Computed values

BaSbGaS₄ (P2₁/m, #11), Cd atom occupying a Ga lattice site (Cd_Ga), 1/4 substitution / LDA / calculated widest DOS gap near the Fermi level EF: 1.752 eV / calculated E_LUMO − E_HOMO: 0.000 eV
BaAu3Ge (P4/nmm) / r2SCAN+D3(BJ) / DOS within ~0.4 eV of EF: 0.361 states/eV per atom
ordered SnS₁.₅Se₀.₅ (C2/m, #12), two-dimensional (2D) nanosheet, 1-layer-thick film / HSE06+D3 / calculated smallest valence-to-conduction band gap at the same k-point: 2.072 eV
titanium disilicide (P3₂12, #153), Nb atom occupying a Ti lattice site (Nb_Ti), 1/9 substitution / PET-MAD-S 1.6 (machine-learned potential) / substitutional energy: -0.15 eV
Al₂Te₂Se (I4₁md, #109) / PET-MAD-S 1.6 (machine-learned potential) / volume: 34.9 A^3/atom
In₈MgSe₇ (P3m1, #156), large pair separation / r2SCAN+SOC (remark: doubtful: it includes the strain energy of another functional's geometry) / binding energy Eb of the defect pair (negative for attraction): -1.343 eV
Ga₃Al₄N₇ (R-3m, #166), Zn atom occupying an Al lattice site (Zn_Al) (site 2 of 2), Zn doping level: 6.25% / r2SCAN+D3(BJ)-ATM / M_tot per cell: 1 Bohr magnetons / largest atomic spin magnetic moment: 0.157 Bohr magnetons
CaIrGa₃ (I4mm, #107) / LDA (remark: doubtful: it includes the strain energy of another functional's geometry) / formation energy per atom: -0.50 eV/atom
2H-niobium disulphide (P6₃/mmc, #194) / TASK / DOS within ~0.4 eV of EF: 0.671 states/eV per atom
KInSbH(11-20) surface (R3m, #160), 6.8 Å thick layer / PET-OMat-S+D3(BJ) (machine-learned potential) / specific surface energy: 0.49 J/m2
Cd₃Se₂Te (Imm2, #44) / GGA-PBEsol / formation energy per atom: -0.50 eV/atom
Y₄AlS₃ (Cmmm, #65), In atom occupying an Al lattice site (In_Al), 1/4 substitution / LDA (remark: doubtful: it includes the strain energy of another functional's geometry) / substitutional energy: -0.13 eV
Mo₂SSe₂Te (Cm, #8) / HSE06+D3 / calculated smallest valence-to-conduction band gap at the same k-point: 1.647 eV
CuP2BiSe6 (R-3), sheet, 2 layers / vdW-DF3-opt2 / ionisation energy: 5.64 eV
Y₃ZrRh₄ (P4/mmm, #123) / HISS / DOS within ~0.4 eV of EF: 0.412 states/eV per atom
CuAl₂Se₄(101) surface (I-42m, #121), 14.3 Å thick layer / HSE / work function: 6.15 eV